Calculated properties

rhombohedral Cs₅AuAsP (#160) by DFT-PBEsol → orientationally averaged effective hole mass (harmonic average) 0.620 mₑ, Voigt–Reuss–Hill shear modulus 6.91 GPa, modulus of elasticity (Hill average) 18.36 GPa, maximum zone-centre vibrational frequency of the computational cell 294.6 cm-1, excess enthalpy over a mechanical mixture of R3̄m Cs₅AuAs₂ and R3̄m Cs₅AuP₂ -0.475 meV atom⁻¹, isotropic Poisson ratio (VRH) 0.329
trigonal Cs₂ScCoBr₆ (#164) by DFT-r2SCAN (remark: doubtful) → orientationally averaged effective hole mass (harmonic average) 1.857 mₑ
triclinic AsNbO₄ (#2) by r²SCAN+D3(BJ)-ATM → orientationally averaged effective hole mass (harmonic average) 1.762 mₑ
Sn3TeO4Br2 (Amm2) by MS0 → orientationally averaged effective hole mass (harmonic average) 0.745 mₑ
SnSi3Ge4C8 (Fmm2) by DFT (LDA) → orientationally averaged effective hole mass (harmonic average) 0.438 mₑ
tetragonal Nb₄Ir₄Ga₂BiSb (#82) by DFT-PBEsol → orientationally averaged effective hole mass (harmonic average) 0.397 mₑ, Voigt–Reuss–Hill shear modulus 70.22 GPa, modulus of elasticity (Hill average) 187.1 GPa, maximum zone-centre vibrational frequency of the computational cell 253.9 cm-1, excess enthalpy over a mechanical mixture of I4̄2d Nb₂Ir₂GaBi and I4̄2d Nb₂Ir₂GaSb 1.568 meV atom⁻¹, isotropic Poisson ratio (VRH) 0.332
AgAuAs2O4 (Pm) by r²SCAN+D3(BJ) → orientationally averaged effective hole mass (harmonic average) 0.381 mₑ
orthorhombic ZnSiSbAs (#24) by DFT (LDA) → orientationally averaged effective hole mass (harmonic average) 0.093 mₑ
monoclinic Zr₂Sn₃Se₁₀ (#12) by LDA (VWN) → orientationally averaged effective hole mass (harmonic average) 0.338 mₑ
Na3Li2RuO4 (C2) by DFT-r2SCAN → orientationally averaged effective hole mass (harmonic average) 2.614 mₑ, max. atomic spin moment ms 2.236 μ_B
triclinic MgZn₃Ge₂Si₂O₁₂ (#1) by revTPSS (remark: doubtful) → orientationally averaged effective hole mass (harmonic average) 2.982 mₑ
orthorhombic FrNaS (#63) by DFT-PBEsol → orientationally averaged effective hole mass (harmonic average) 1.109 mₑ
monoclinic BaSrLaTaO₆ (#8) by WC (remark: doubtful) → orientationally averaged effective hole mass (harmonic average) 3.089 mₑ
monoclinic Al₄Ga₃B₃P₈As₂ (#8) by DFT-PBEsol (remark: doubtful: it relaxed to a cell whose proportions differ from the given one's by over 8%) → orientationally averaged effective hole mass (harmonic average) 0.317 mₑ, excess enthalpy over a mechanical mixture of R3m Al₂Ga₃P₄As and R3m Al₂B₃P₄As 45.45 meV atom⁻¹
Cs2CuNbS4 (Fddd) by DFT-PBEsol → orientationally averaged effective hole mass (harmonic average) 1.879 mₑ
monoclinic Nb₃VO₁₀ (#6) by rVV10 → orientationally averaged effective hole mass (harmonic average) 2.181 mₑ, maximum zone-centre vibrational frequency of the computational cell 941.0 cm-1